crystal	symmetry	system	theory	volume per atom [A^3/atom]
BeS0.631Se0.369	F-43m	random alloy	r²SCAN	15.4
ScBiS2	P3m1, #156	-	r2SCAN+rVV10	23.7